Computed values

When the rupture of the Si–N linkage of the Si(OH)$_2$-NH moiety in a ring-shaped silicon nitride model cluster, Si(OH)$_2$NH(SiH$_2$NH), by the HF$_2$⁻ ion in water (associative attack at 1 molar etchant, with 3 more water molecules included explicitly) is calculated with DLPNO-CCSD(T)/CBS//B3LYP-D4 plus ωB97M-V/SMD solvation (remark: this method missed its lab check; the change with temperature is unreliable; ωB97M-V's Si-N barriers are far below those from measured etch rates), the lg(k/s⁻¹) per bond from Eyring theory at 80 °C and c(etchant) = 1 mol/L is 4.2.

We ran r²SCAN-D4/SMD//B3LYP-D4 on the aqueous cleavage of the Si-N bond of SiF2-NH in the ring SiF2NH(SiH2NH)2 (a cluster model of silicon nitride) by water (3 additional explicit water molecules, pure water, associative mechanism) (remark: this method missed its lab check; the change with temperature is unreliable; ωB97M-V's Si-N barriers are far below those from measured etch rates) and found that its log10 of the Eyring rate constant per bond (s⁻¹) in pure water at 80 °C is 3.7 and its log10 of the Eyring rate constant per bond (s⁻¹) in pure water at 160 °C is 3.8.